{"compound": "monoclinic HfO2", "system": "O-site S, charge +4, on the O site with 3 Hf at 2.04 to 2.14 Å", "method": "r²SCAN", "remark": "such values missed their lab check; metastable, as the same atoms form a lower defect", "O 1s binding energy shift relative to defect-free bulk in the initial-state approximation (single atom 2.1 Å from the defect centre) [eV]": 2.97, "O 1s binding energy shift relative to defect-free bulk in the initial-state approximation (single atom 2.3 Å from the defect centre) [eV]": 1.35, "O 1s binding energy shift relative to defect-free bulk in the initial-state approximation (single atom 2.5 Å from the defect centre) [eV]": 1.21, "O 1s binding energy shift relative to defect-free bulk in the initial-state approximation (single atom 2.6 Å from the defect centre) [eV]": 3.24, "O 1s binding energy shift relative to defect-free bulk in the initial-state approximation (single atom 2.7 Å from the defect centre) [eV]": 1.20, "O 1s binding energy shift from the defect-free crystal in the initial-state approximation, for one atom 2.8 Å from the defect centre (lower value of 2 site types at this distance) [eV]": 0.67}